Simulation summary

We ran LDA on Ti-substituted Pca2₁ Hf0.5Zr0.5O2, 12.5% of cation sites (film orientation (001), biaxial strain 0%, alloy model: one Hf14Zr14Ti4O64 SQS, domain state: single, tensor axes: 1 = long axis, 3 = P direction from the fluorite reference) (remark: not checked against measurements) and found that its stiffness tensor element c44 is 86 GPa, its stiffness tensor element c55 is 89 GPa and its stiffness tensor element c66 is 132 GPa.
We ran LDA on polar orthorhombic (Pca21) Hf0.5Zr0.5O2 with Ga on 6.25% of the cation sites and compensating vacancies on 1.56% of the O sites (film orientation (111), biaxial strain -1%, alloy model: one Hf15Zr15Ga2O63 SQS, domain state: single, tensor axes: 1 = long axis, 3 = P direction from the fluorite reference) (remark: not checked against measurements) and found that its stiffness tensor element c44 is 76 GPa, its stiffness tensor element c55 is 70 GPa and its stiffness tensor element c66 is 112 GPa.
When polar orthorhombic (Pca21) ZrO2 with Sr on 3.12% of the cation sites and compensating vacancies on 1.56% of the O sites (film orientation (001), biaxial strain -1%, alloy model: one Zr31SrO63 SQS, domain state: single, tensor axes: 1 = long axis, 3 = P direction from the fluorite reference) is calculated with r2SCAN+rVV10 (remark: not checked against measurements), the stiffness tensor element c44 is 86 GPa, the stiffness tensor element c55 is 87 GPa and the stiffness tensor element c66 is 122 GPa.
We ran HSE06 on polar orthorhombic (Pca21) HfO2 with Si on 6.25% of the cation sites, with the dopants filling adjacent cation planes in turn, normal to the polar phase's b axis (stress-free, Hf30Si2O64 cell, single domain, axis 1 the long one and 3 along the polarization as counted from fluorite) (remark: not checked against measurements; the polar phase is strongly distorted; linear only in small strains) and found that its stiffness tensor element c44 is 73 GPa, its stiffness tensor element c55 is 30 GPa and its stiffness tensor element c66 is 61 GPa.
We ran PBEsol on polar orthorhombic (Pca21) Hf0.5Zr0.5O2 with Mg on 3.12% of the cation sites and compensating vacancies on 1.56% of the O sites (film orientation (111), biaxial strain +2%, alloy model: one Zr16Hf15MgO63 SQS, domain state: single, tensor axes: 1 = long axis, 3 = P direction from the fluorite reference) (remark: not checked against measurements) and found that its stiffness tensor element c44 is 71 GPa, its stiffness tensor element c55 is 59 GPa and its stiffness tensor element c66 is 97 GPa.
When polar orthorhombic (Pca21) HfO2 with Lu on 6.25% of the cation sites and compensating vacancies on 1.56% of the O sites (at zero stress, single quasirandom Hf30Lu2O63 supercell without domain walls, tensor axes: 1 long axis, 3 along P (P = 0 in fluorite)) is calculated with r2SCAN (remark: not checked against measurements), the stiffness tensor element c44 is 90 GPa, the stiffness tensor element c55 is 83 GPa and the stiffness tensor element c66 is 122 GPa.
We ran r2SCAN on polar orthorhombic (Pca21) ZrO2 with Fe on 12.5% of the cation sites and compensating vacancies on 3.12% of the O sites (at zero stress, single quasirandom Zr28Fe4O62 supercell without domain walls, tensor axes: 1 long axis, 3 along P (P = 0 in fluorite)) (remark: not checked against measurements; the polar phase is strongly distorted) and found that its stiffness tensor element c44 is 66 GPa, its stiffness tensor element c55 is 51 GPa and its stiffness tensor element c66 is 77 GPa.
When polar orthorhombic (Pca21) ZrO2 with Cr on 12.5% of the cation sites and compensating vacancies on 3.12% of the O sites (at zero stress, single quasirandom Zr28Cr4O62 supercell without domain walls, tensor axes: 1 long axis, 3 along P (P = 0 in fluorite)) is calculated with r2SCAN (remark: not checked against measurements), the stiffness tensor element c44 is 71 GPa, the stiffness tensor element c55 is 63 GPa and the stiffness tensor element c66 is 91 GPa.
When orthorhombic Pca2₁ ZrO2 ((111)-oriented film, ε = +3% (biaxial), monodomain, x1 along the long cell axis, x3 along P referenced to fluorite) is calculated with r2SCAN (remark: not checked against measurements), the stiffness tensor element c44 is 71 GPa, the stiffness tensor element c55 is 23 GPa and the stiffness tensor element c66 is 76 GPa.
We ran r2SCAN on polar orthorhombic (Pca21) HfO2 with Sr on 6.25% of the cation sites and compensating vacancies on 3.12% of the O sites ((111) film at -2% biaxial strain, one quasi-random Hf30Sr2O62 cell, single domain, axis 1 the long one and 3 along the polarization as counted from fluorite) (remark: not checked against measurements) and found that its stiffness tensor element c44 is 88 GPa, its stiffness tensor element c55 is 78 GPa and its stiffness tensor element c66 is 105 GPa.
When polar orthorhombic (Pca21) HfO2 with N on 3.12% of the anion sites and compensating vacancies on 1.56% of the O sites (stress-free, Hf32O61N2 cell, single domain, axis 1 the long one and 3 along the polarization as counted from fluorite) is calculated with PBEsol (remark: not checked against measurements), the stiffness tensor element c44 is 86 GPa, the stiffness tensor element c55 is 88 GPa and the stiffness tensor element c66 is 123 GPa.
When Ti-substituted Pca2₁ HfO2, 6.25% of cation sites (at zero stress, single quasirandom Hf30Ti2O64 supercell without domain walls, tensor axes: 1 long axis, 3 along P (P = 0 in fluorite)) is calculated with PBEsol (remark: not checked against measurements), the stiffness tensor element c44 is 88 GPa, the stiffness tensor element c55 is 86 GPa and the stiffness tensor element c66 is 130 GPa.